Calculated properties

[DD-PBE0 + transition-state theory with r2SCAN prefactors] oxygen vacancy in amorphous InGaZnO4 (cooling rate 3 K/ps), 168-atom supercell, sample 1 (remark: a learned potential made the glass; not checked against measurements; the highest saddle's energy is only estimated): activation energy of diffusion for the defect in the +2 charge state, 100–400 °C = 1.61 eV, common logarithm of the pre-exponential diffusion constant D₀ in cm² s⁻¹, charge state +2, 100 to 400 °C = -0.3